Computed values

HfMn6GaGe5 [P6mm] | DFT (r2SCAN) | E_form: -0.25 eV atom⁻¹
Ru2Zn2Ge [P4/mbm] | DFT (r2SCAN) | abs(CQ) for Zn: 18.3 MHz | highest Zn NQR frequency: 4.98 MHz | principal EFG component Vzz at the Ge site: 26.7 ×10²¹ V/m² | Ge quadrupolar asymmetry parameter ηQ: 0.00 | abs(CQ) for Ge: 127 MHz | highest Ge NQR frequency: 21.1 MHz
HfTi2Nb2 [P21/m] | DFT (r2SCAN) | Im ε_inter at ħω = 0.5 eV: 135 | Im ε_inter at ħω = 0.75 eV: 99 | Im ε_inter at ħω = 1 eV: 67 | Im ε_inter at ħω = 1.25 eV: 47 | Im ε_inter at ħω = 1.5 eV: 32 | Im ε_inter at ħω = 2 eV: 20
La2CdO4 [C2/m] | DFT (r2SCAN) | calculated smallest direct gap: 2.75 eV
Y3AuGa12 [P4/mmm] | DFT (r2SCAN) | DOS(EF): 0.33 per eV per atom
Cu3InTe4 [P-4m2] | r2SCAN+rVV10 | modulus of elasticity in shear: 14.5 GPa | elastic modulus: 40.1 GPa | negative ratio of transverse to axial strain: 0.38 | density: 6.26 g/cm^3 | B: 58.1 GPa | AU: 1.3
Zn2Ti2SnO7 [Cmcm] | DFT (r2SCAN) | calculated lowest direct energy gap with spin–orbit effects: 2.85 eV
Ti2MoC3 [Pnma] | DFT (r2SCAN) | Im ε_inter at ħω = 3 eV: 20 | Im ε_inter at ħω = 5 eV: 11
La3Ni4Sn2 [C2/m] | DFT (r2SCAN) | hyperbolic bandwidth: 0.00 eV | average interband dielectric loss factor ε″ over the 800–2500 nm band: 33
Hg2PdPuO6 [C2/m] | DFT (r2SCAN) | net magnetic moment μ: 0.00 μ_B/atom
HfRh2Al5 [I4/mmm] | DFT (r2SCAN) | volume: 15.3 Å³/atom
KNpSnBr6 [P-31c] | r2SCAN+U | principal EFG component Vzz at the K site: 0.069 ×10²¹ V/m² | K quadrupolar asymmetry parameter ηQ: 0.00 | abs(CQ) for K: 0.101 MHz | highest K NQR frequency: 0.051 MHz | principal EFG component Vzz at the Sn site: 0.161 ×10²¹ V/m² | Sn quadrupolar asymmetry parameter ηQ: 0.00
ZrCuSn [Pnma] | DFT (r2SCAN) | C_abs/V of a small sphere in water (400–700 nm): 13 μm²/μm³ | C_abs/V of a small sphere in water (700–1350 nm): 5.6 μm²/μm³
Ba5In4Bi5 [P4nc] | r2SCAN+rVV10 | DOS(EF): 0.61 per eV per atom
Ba2Pd2Sb [C2/c] | r2SCAN+rVV10 | DOS(EF): 0.53 per eV per atom
K3PuV2O8 [C2/m] | r2SCAN+U | volume: 16.8 Å³/atom
Mg4AgZn [I422] | DFT (r2SCAN) | reflectance (λ = 450 nm): 82 % | reflectance (λ = 550 nm): 83 % | reflectance (λ = 633 nm): 87 % | reflectance (λ = 650 nm): 88 %
CaY5In3 [P6_3/mcm] | DFT (r2SCAN) | principal EFG component Vzz at the Ca site: -0.48 ×10²¹ V/m² | Ca quadrupolar asymmetry parameter ηQ: 0.00 | abs(CQ) for Ca: 0.477 MHz | highest Ca NQR frequency: 0.102 MHz | principal EFG component Vzz at the In site: 3.29 ×10²¹ V/m² | In quadrupolar asymmetry parameter ηQ: 0.40
ZrAgAl2 [P4/mmm] | DFT (r2SCAN) | bare intraband plasma frequency ħω_p: 4.85 eV | minimum unscreened plasma energy over polarizations: 4.45 eV | position of the lowest plasmon resonance: 15.20 eV | solar absorptance αs (opaque): 47 % | daylight transmittance of a 10 nm film: 29 % | hyperbolic bandwidth: 0.00 eV
MnNpBr5 [C2/c] | r2SCAN+U+rVV10 | hole effective mass along [101]: 0.90 m0 | hole mass mh at 3 degrees from [10−1]: 21 m0 | hole effective mass along b: 22 m0
cadmium tin phosphide chalcopyrite | r2SCAN+rVV10 | bandgap pressure coefficient αP: 72.2 meV/GPa | calculated hydrostatic deformation potential of the gap (dE_g/dlnV): -4.88 eV | calculated aV (lowest direct gap): -4.88 eV | B: 67.6 GPa; vs measured: pressure slope of the gap 73 meV/GPa (300 K, absorption)
Sr2AgSb [Fm-3m] | r2SCAN+rVV10 | ratio of bulk to shear moduli (K/G): 1.50 | longitudinal elastic wave velocity (vl): 3.63 km/s | transverse sound velocity: 2.15 km/s | mean sound velocity vm: 2.38 km/s | TD: 227 K | κL,min: 0.45 W m-1 K-1
Rh2IrPd [R-3m] | DFT (r2SCAN) | mean atoms-in-molecules (AIM) charge on Rh: 0.05 e | mean atoms-in-molecules (AIM) charge on Ir: -0.03 e | mean atoms-in-molecules (AIM) charge on Pd: -0.07 e
BaPt4Sn12 [Im-3] | DFT (r2SCAN) | incompressibility: 83 GPa
Mg2Pd3Cu [P4/mmm] | DFT (r2SCAN) | volume: 14.8 Å³/atom
TaS3 [C2/m] | r2SCAN+rVV10 | bare intraband plasma frequency ħω_p: 2.04 eV | minimum unscreened plasma energy over polarizations: 0.35 eV | position of the lowest plasmon resonance: 0.99 eV | interband absorption edge: 0.60 eV | extent of the optically clear region above the plasmon energy: 0.08 eV | solar absorptance αs (opaque): 69 %
Y2Cu7Ga3 [P2/m] | DFT (r2SCAN) | perceptual lightness L*: 75 | color coordinate a*: 12 | b*: 7 | C*: 14
Sc6Cu2Au [Immm] | DFT (r2SCAN) | net magnetic moment μ: 0.07 μ_B/atom
Cu3InTiS4 [P2_1/m] | r2SCAN shifted to the HSE06 gap | static refractive index n(0): 2.73 | ε∞: 7.46 | n at 589 nm: 3.09 | optical anisotropy Δn in the long-wavelength limit: 0.268 | birefringence at 589 nm: 0.374 | photon energy hν at the 1 per micron onset of direct absorption: 2.61 eV
ZrPtGa [P-62c] | DFT (r2SCAN) | reflectance (λ = 450 nm): 49 % | reflectance (λ = 550 nm): 57 % | reflectance (λ = 633 nm): 54 % | reflectance (λ = 650 nm): 54 %
BaCuO2(O2) [P-1] | r2SCAN shifted to the HSE06 gap | refractive index at 589 nm at 42° to the c axis: 1.95 | n(589 nm, E nearly ⊥ ac): 2.27 | refractive index for 589 nm light polarised at an angle of 40° to the a-axis: 2.74
Mg11Ir2 [I-43m] | DFT (r2SCAN) | volume: 19.1 Å³/atom